DFT results

[r2SCAN meta-GGA] IrInO4(001) surface [P2/c, No. 13], 5.3-Å-thick slab: work function φ = 5.92 eV